Computed values

HSE06 on r²SCAN geometries predicts that a Ga atom (bonded to 4 O; 4.00 Å from the defect) at an O vacancy (charge 0; the missing O was bonded to 2 In and 2 Zn; nearest metals Zn at 1.5 Å, Zn at 1.9 Å, In at 1.9 Å, In at 2.4 Å and Ga at 3.5 Å) in non-crystalline InGaZnO4 formed by cooling at 270 kelvin per picosecond (remark: such values missed their lab check; a learned potential made the glass) has a quadrupole coupling C_Q of ⁷¹Ga of -18.4 MHz.
LAK on r²SCAN geometries gives a Ga atom (neighbours O at 1.84, 1.89 and 1.90 Å; H at 1.56 Å; nearest metal Ga at 3.03 Å; 1.56 Å from the defect) at an O vacancy holding one H (charge +1; as H on metal; the missing O was bonded to 3 Ga; nearest metals Ga at 1.9 Å, Ga at 2.2 Å, Ga at 2.3 Å, Ga at 3.3 Å and Ga at 3.7 Å) in amorphous Ga2O3 (a-Ga2O3) (remark: such values missed their lab check; a learned potential made the glass) a quadrupole coupling C_Q of ⁷¹Ga of 24.8 MHz and a field-gradient asymmetry η of 0.78.
HSE06 on r²SCAN geometries predicts that a Ga atom (with a share of the trapped electrons; neighbours O at 1.82, 1.89 and 2.00 Å; nearest metal Zn at 2.39 Å; 3.39 Å from the defect) at interstitial H (charge -1; as a hydroxyl; nearest metals Ga at 2.4 Å, Zn at 2.5 Å, Zn at 2.5 Å, Zn at 2.6 Å and Zn at 3.0 Å) in a-GaZnO (Ga:Zn = 1:5) (remark: such values missed their lab check; a learned potential made the glass; it may ionize in a larger cell; metals trap two of the electrons, and in HSE06 such forms are almost never as stable as charge +1; includes a lasting rearrangement of the glass; the sign means little, as η is near 1) has a quadrupole coupling C_Q of ⁷¹Ga of 27.6 MHz and a field-gradient asymmetry η of 0.92.
r²SCAN with semicore states predicts that a Ga atom (bonded to 4 O at 1.82 to 1.88 Å) in amorphous oxide with a metal composition of In:Ga:Zn = 1:1:2 (quenched structure 6, no defects) (remark: such values missed their lab check; a learned potential made the glass) has a quadrupole coupling C_Q of ⁷¹Ga of -14.8 MHz.
LAK on r²SCAN geometries gives a Ga atom (bonded to 5 O; 3.17 Å from the defect) at an O vacancy holding one H (charge -1; as H on metal; the missing O was bonded to 3 Ga; nearest metals Ga at 1.5 Å, Ga at 1.7 Å, Ga at 2.1 Å, Ga at 3.2 Å and Ga at 3.4 Å) in a-GaZnO (Ga:Zn = 5:1) (remark: such values missed their lab check; a learned potential made the glass; metals trap two of the electrons, and in HSE06 such forms are almost never as stable as charge +1) a quadrupole coupling C_Q of ⁷¹Ga of 19.7 MHz.
LAK on r²SCAN geometries gives a Ga atom (bonded to 5 O; 3.80 Å from the defect) at interstitial H (charge -1; as H on metal; nearest metals Ga at 1.7 Å, Zn at 1.7 Å, In at 3.0 Å, Ga at 3.0 Å and In at 3.2 Å) in amorphous oxide with a metal composition of In:Ga:Zn = 2:2:1 (remark: such values missed their lab check; a learned potential made the glass; usually not the lowest form at this charge; includes a lasting rearrangement of the glass) a quadrupole coupling C_Q of ⁷¹Ga of -10.5 MHz.
HSE06 on r²SCAN geometries gives a Ga atom (bonded to 4 O; 2.54 Å from the defect) at interstitial H (charge -1; as a hydroxyl; nearest metals Ga at 2.5 Å, Ga at 2.6 Å, Ga at 2.6 Å, In at 2.9 Å and In at 2.9 Å) in amorphous In-Ga-Zn oxide (In:Ga:Zn = 2:3:1) (remark: such values missed their lab check; a learned potential made the glass; it may ionize in a larger cell; metals trap two of the electrons, and in HSE06 such forms are almost never as stable as charge +1) a quadrupole coupling C_Q of ⁷¹Ga of -31.1 MHz.
HSE06 on r²SCAN geometries predicts that a Ga atom (bonded to 5 O; 3.12 Å from the defect) at interstitial H (charge -1; as H on metal; nearest metals In at 1.8 Å, Ga at 2.7 Å, In at 2.8 Å, Ga at 2.9 Å and Ga at 3.1 Å) in a-InGaO (In:Ga = 1:1) (remark: such values missed their lab check; a learned potential made the glass; usually not the lowest form at this charge; the sign means little, as η is near 1) has a quadrupole coupling C_Q of ⁷¹Ga of 13.6 MHz.
HSE06 on r²SCAN geometries predicts that a Ga atom (bonded to 4 O; 3.27 Å from the defect) at interstitial H (charge -1; as H on metal; nearest metals Zn at 1.6 Å, Ga at 2.4 Å, Zn at 2.8 Å, Zn at 2.9 Å and Zn at 3.0 Å) in amorphous oxide with a metal composition of In:Ga:Zn = 1:3:6 (remark: such values missed their lab check; a learned potential made the glass; usually not the lowest form at this charge) has a quadrupole coupling C_Q of ⁷¹Ga of 15.8 MHz.
r²SCAN with semicore states gives a Ga atom (bonded to 4 O at 1.82 to 1.90 Å) (the lower in coupling of 2 such) in amorphous oxide with a metal composition of In:Ga:Zn = 1:3:2 (quenched structure 1, no defects) (remark: such values missed their lab check; a learned potential made the glass) a quadrupole coupling C_Q of ⁷¹Ga of -17.4 MHz.
r2SCAN predicts that a Ga atom (bonded to 5 O at 1.81 to 2.09 Å) in a-InGaO (In:Ga = 1:5) (quenched structure 2, no defects) (remark: such values missed their lab check; a learned potential made the glass) has a quadrupole coupling C_Q of ⁷¹Ga of -25.1 MHz and a field-gradient asymmetry η of 0.18.
r2SCAN predicts that a Ga atom (bonded to 4 O; 3.90 Å from the defect) at interstitial H (charge -1; as H on metal; nearest metals Zn at 1.6 Å, Zn at 1.8 Å, Zn at 2.8 Å, Zn at 3.2 Å and Ga at 3.3 Å) in a-GaZnO (Ga:Zn = 1:2) (remark: such values missed their lab check; a learned potential made the glass; usually not the lowest form at this charge; includes a lasting rearrangement of the glass; the sign means little, as η is near 1) has a quadrupole coupling C_Q of ⁷¹Ga of -15.2 MHz and a field-gradient asymmetry η of 1.